Calculated properties

## monoclinic RbLiTl2BrCl3 in Pm
DFT-LDA results
computed band gap: 3.11 eV

## trigonal Ag2InAlO4 in P-3m1, at the lattice parameters of Ag2InGaO4
LAK results
computed band gap: 1.35 eV